* Zr2PdNiCu2Ga2 (P-4m2), Al substituting for Ga, 1 in 8: r2SCAN lattice parameter a 4.362 Å, c lattice constant 6.312 Å, mean dopant–neighbour distance over the 14 closest atoms 2.860 Å, volume change per atom 0.128 %
* thortveitite-type Ca2As2O7 (C2/m), (110) surface, 5.5 Å film: HSE06 (remark: doubtful: the cells may differ in a second way, such as a distortion that only some of them made, so their differences needn't come from the stated change) surface energy per unit area 0.63 J m⁻²
* CoCrAs2 (Pmn21), (100) surface, 5.2 Å film: r2SCAN surface energy per unit area 1.38 J m⁻²
* monoclinic In2S5 (Cc, no. 9), neutral point defect S(i), supercell size: 28 atoms, chemical potential limit: In-rich: PET-OMat-S (machine-learned potential) (remark: doubtful: this method may have relaxed the cell to another structure than the given one) defect formation enthalpy ΔHf 1.87 eV
* K2PdO2 (Cmc21): PBEsol+DMFT largest long-lived d-shell local moment in the paramagnetic state 0.000 μ_B, maximum instantaneous local moment of a d shell 0.828 μ_B
* TiW2NbO8 (Cmm2), (100) surface, 10.1 Å film: r²SCAN+SOC workfunction 3.91 eV
* trigonal Mo2Cr(0001) (P-3m1, no. 164), 10.6-Å-thick slab: LDA workfunction 3.79 eV
* monoclinic CoAlSi (P2_1/m, no. 11), point defect Pd(Co), 1 out of 12: LDA (remark: doubtful: it includes the strain energy of another functional's geometry) substitutional energy 0.62 eV
* monoclinic Ca3Al2Ge4 (C2/m, no. 12): PET-OMat-S (machine-learned potential) formation energy per atom -0.49 eV/atom
* 1T-PtS2 (P-3m1, no. 164), point defect Sb(S), doped with 5.56% antimony: HSE06 theoretical width of the largest electronic gap close to EF 0.405 eV, theoretical E_LUMO − E_HOMO 0.000 eV; vs experimental value: undoped PtS2 (P-3m1): band gap = 0.95 eV (layer-type structure)
* tetragonal Sr2CaBN3 (P4/mmm, no. 123): PBEsol mean atomic volume 16.1 Å³/atom
* monoclinic LiCrS2 (C2/m, no. 12), neutral point defect Cr(Li), supercell of 32 atoms: PBEsol theoretical width of the largest electronic gap close to EF 0.497 eV, theoretical E_LUMO − E_HOMO 0.000 eV
* B2 RuAl, point defect As(Ru), doped with 12.5% arsenic: LDA (VWN) (remark: doubtful) near-Fermi-level density of states (DOS, window half-width ≈ 0.4 eV) 0.570 states/eV per atom
* V7Rh (I4/mmm), Zr substituting for V (next to 1 Rh and 13 V), 1 in 28: r²SCAN+rVV10 substitutional energy 1.54 eV
* orthorhombic CaPdIn2(001) (Cmcm, no. 63), 15.5-Å-thick slab: MACE-MPA-0 (machine-learned potential) surface energy per unit area 0.87 J m⁻²
* rhombohedral NiGeO3(11-20) (R-3, no. 148), 7.4-Å-thick slab: PBEsol maximum local spin moment 1.568 μ_B